* O_Te–V_Te complex with the vacancy across the layer in free-standing monolayer 2H-MoTe2: r2SCAN+rVV10 (remark: not checked against measurements) binding energy (positive if they attract) (between neutral defects) 0.54 eV
* F_Se–V_Se complex with the vacancy across the layer in free-standing monolayer 2H-WSe2: DFT-HSE06 (remark: not checked against measurements) binding energy (positive if they attract) (between neutral defects) 0.28 eV